DFT results

DFT (r2SCAN) predicts that N substituting for O (next to 1 W) in MoWO6 [P4mm] (1 in 24) has a calculated widest DOS gap near the Fermi level E_F of 0.231 eV and a calculated energy gap between occupied and unoccupied states of 0.000 eV. HSE06@PBE gives CdHgZnS3 [P3m1] (under +2% of biaxial strain in the (0001) plane (on the ordered crystal's own axes)) a calculated widest DOS gap near the Fermi level E_F of 1.363 eV and a calculated energy gap between occupied and unoccupied states of 1.363 eV. HSEsol gives Va_N^{0} (site 3 of 4) in ordered MgGe0.5Si0.5N2 [Pc] (32-atom cell) a calculated widest DOS gap near the Fermi level E_F of 1.842 eV, a calculated energy gap between occupied and unoccupied states of 1.141 eV, a total spin moment per cell of 1 μB and a max. atomic spin moment m_s of 0.150 μB. WC gives GaLuO3 [Cm] a calculated widest DOS gap near the Fermi level E_F of 1.670 eV and a calculated energy gap between occupied and unoccupied states of 1.670 eV.